Calculated properties

Within PBE0, Zn7PdHf8F48 (R-3) (remark: the magnetic order is undecided) is found to have a largest atomic moment of 1.51 μB and a magnetisation of 0.02 T.
Within r²SCAN+rVV10, Li2TcCl6 (R-3) is found to have a largest atomic moment of 2.07 μB, a magnetisation of 0.00 T and a lead of parallel spins over the best other order of -6 meV per magnetic atom.
Within r2SCAN meta-GGA, TiFe6Ga6 (Immm) is found to have a largest atomic moment of 2.50 μB, a magnetisation of 0.90 T, a size of the spin polarisation at Fermi level of 37 % and a lead of parallel spins over the best other order of 24 meV per magnetic atom.
Within r2SCAN meta-GGA, LiNi9O10 (P-1) is found to have a largest atomic moment of 1.59 μB, a magnetisation of 0.07 T, a size of the spin polarisation at Fermi level of 99 % and a lead of parallel spins over the best other order of -107 meV per magnetic atom.
Within HSE06 hybrid DFT, layered perovskite Sr2MoO4 (I4/mmm) is found to have a largest atomic moment of 0.91 μB, a magnetisation of 0.00 T and a lead of parallel spins over the best other order of -177 meV per magnetic atom.
Within r2SCAN meta-GGA, Ti5MnCo6 (Cmmm) is found to have a largest atomic moment of 3.58 μB, a magnetisation of 0.64 T, a size of the spin polarisation at Fermi level of 68 % and a lead of parallel spins over the best other order of 30 meV per magnetic atom.
Within r²SCAN+rVV10, Sc3CoC4 (Immm) is found to have a largest atomic moment of 0.55 μB, a magnetisation of 0.00 T, a size of the spin polarisation at Fermi level of 0.00 % and a lead of parallel spins over the best other order of -5 meV per magnetic atom.
Ca2Eu2Mg2N (I41/amd) was studied in r²SCAN+rVV10, where its largest atomic moment equals 6.65 μB, its magnetisation equals 0.89 T, its size of the spin polarisation at Fermi level equals 46 % and its lead of parallel spins over the best other order equals 18 meV per magnetic atom.
Within r2SCAN meta-GGA, TiFePt2 (I4/mmm) is found to have a largest atomic moment of 3.04 μB, a magnetisation of 0.54 T, a size of the spin polarisation at Fermi level of 19 % and a lead of parallel spins over the best other order of 105 meV per magnetic atom.
Within r²SCAN+U+rVV10, K2Mn3I8 (R-3m) (remark: the magnetic order is undecided) is found to have a largest atomic moment of 4.64 μB, a magnetisation of 0.35 T and a lead of parallel spins over the best other order of 0.0 meV per magnetic atom.
Within r2SCAN meta-GGA, copper(II) metasilicate (Pmma) is found to have a largest atomic moment of 0.71 μB, a magnetisation of 0.00 T and a lead of parallel spins over the best other order of -3 meV per magnetic atom.
GdBiCr2O8 (I-4m2) was studied in r²SCAN+rVV10 (remark: the magnetic order is undecided), where its largest atomic moment equals 6.87 μB, its magnetisation equals 0.35 T and its lead of parallel spins over the best other order equals 0.0 meV per magnetic atom.
CaZrMo(PO4)3 (R3c) was studied in r²SCAN+U, where its largest atomic moment equals 1.74 μB, its magnetisation equals 0.00 T and its lead of parallel spins over the best other order equals -1 meV per magnetic atom.
Within r²SCANh, Sn7VO16 (C2) (remark: the magnetic order is undecided) is found to have a largest atomic moment of 0.80 μB, a magnetisation of 0.04 T and a lead of parallel spins over the best other order of -1 meV per magnetic atom.
Na2Cu(C3H2O3N3)4·6H2O (P-1) was studied in r²SCAN+rVV10 (remark: the magnetic order is undecided), where its largest atomic moment equals 0.68 μB, its magnetisation equals 0.02 T and its lead of parallel spins over the best other order equals 0.0 meV per magnetic atom.
Within r2SCAN meta-GGA, Laves phase Ti2Ni3Si is found to have a largest atomic moment of 0.57 μB, a magnetisation of 0.26 T, a size of the spin polarisation at Fermi level of 42 % and a lead of parallel spins over the best other order of 5 meV per magnetic atom.